[EAM (force field)] face-centered cubic zirconium: structural energy difference ΔE relative to the bcc phase = -21.22 meV per atom